crystal  case  theory  remark  result
gas-phase reaction Co(MeCp)2 + H2O → Co(MeCp)(OH) + MeCpH  -  PBE0-D3(BJ)  not checked against measurements; a ground state's spin is unsure; the products need a change of spin; the barrier from the reactants' complex may be much higher  enthalpy of activation at 298 K (one step, relative to separated reactants) 104.0 kJ/mol; entropy of activation at 298 K and 1 bar (elementary step, from separated reactants) -141 J/(mol K)
gas-phase reaction CH3CH2OH + Si(NH2)4 → NH3 + Si(NH2)3(OCH2CH3)  second reactant: a molecular model of an amino group; surface modeled: silicon nitride  PW6B95-D3(BJ)//ωB97X-D3(BJ)  not checked against measurements  activation enthalpy at 298 K relative to the separated reactants on the singlet surface 63.4 kJ/mol
gas-phase ligand exchange between RuOF4 and Al(CH3)3 to form RuO(CH3)F3 and Al(CH3)2F  -  r2SCAN-D4//ωB97X-D3(BJ) (ωB97X-V for some structures)  not checked against measurements  activation enthalpy at 298 K relative to the separated reactants on the singlet surface -53.6 kJ/mol
reaction AlH(CH3)2(g) + SiH3N(CH3)2(g) → AlH(N(CH3)2)(CH3)(g) + SiH3CH3(g)  -  r2SCAN-D4//ωB97X-D3(BJ)  not checked against measurements  activation enthalpy at 298 K relative to the separated reactants on the singlet surface -2.9 kJ/mol